Calculated properties

According to r²SCANh, ScAlCO (R-3m) has a calculated direct band gap of 2.19 eV and a density of 3.59 g cm⁻³.
At the r²SCAN level, LaTaC2 (R-3m) shows a total magnetic moment per atom of 0.00 μB per atom.
At the r²SCAN+rVV10 level, TlIrS2 (R-3m) shows an E_f of -0.44 eV/atom.
At the r²SCAN+rVV10 level, the (110) surface plane of Ba2ZnN2 (I4/mmm) shows an ionisation energy IE at the slab's level of DFT of 2.91 eV and an EA (slab functional) of 2.25 eV.
According to r²SCAN, GaSe–GaS alloy (25% GaS) doped with Be to 10^17.5 cm⁻³ and grown at 900 °C at anion share 1 has a log₁₀ of the hole density in cm⁻³ of 16.13, a log₁₀(solubility/cm⁻³) of 18.09 and a supersaturation of the dopant of -0.186 eV.
According to GGA-PBE, MgPt8Ag (Pm) has a density of 17.84 g cm⁻³, an energy relative to competing phases of 46 meV atom⁻¹, a cohesive energy (E_coh) of 5.06 eV/atom and a DOS at the Fermi level of 1.07 per eV per atom.
Measurements on KAlSiO4 (P63) find a density of 2.61 g/cm³ (kalsilite). According to r²SCAN, kalsilite (KAlSiO4) (P63) has a density of 2.61 g cm⁻³, an energy relative to competing phases of -52 meV atom⁻¹ and a cohesive energy (E_coh) of 5.95 eV/atom.
At the r²SCAN level, Zn2ThGe4O12 (P4/nbm) shows a total magnetic moment per atom of 0.00 μB per atom.